Computed values

* hexagonal K<sub>6</sub>AsBi (P-6m2, No. 187), (10-10) plane strained biaxially by -0.5%: SevenNet-l3i5 (machine-learned potential) energy relative to the unstrained cell 0.113 meV/atom, mean in-plane stress, positive in tension -0.084 GPa
* rhombohedral ordered Ga<sub>0.75</sub>Al<sub>0.25</sub>P<sub>0.625</sub>Sb<sub>0.375</sub> (R3m, No. 160), (11-20) in-plane biaxial strain of +1.6%, no out-of-plane cell relaxation: r²SCAN energy relative to the unstrained cell 6.042 meV/atom, mean in-plane stress, positive in tension 2.582 GPa
* MgZnGeSiAs4 (I-4), +2.4% uniaxial strain along [110], other dimensions held: MACE-MPA-0 (machine-learned potential) energy relative to the unstrained cell 4.291 meV/atom, uniaxial stress, positive in tension 2.346 GPa
* orthorhombic Mn<sub>3</sub>AlB<sub>4</sub> (Pmmm, No. 47), (001) in-plane biaxial strain of +2%, no out-of-plane cell relaxation: GGA-PBEsol energy relative to the unstrained cell 12.47 meV/atom, mean in-plane stress, positive in tension 11.59 GPa